First-principles data

Within HSE06, monoclinic ordered Sr$_{0.5}$Ca$_{0.5}$Ni$_{2}$F$_{6}$ in C2/m (remark: doubtful: it includes the strain energy of another functional's geometry) is found to have an energy of mixing from SrNi2F6 and CaNi2F6 in the P-31m structure of 5.110 meV/atom.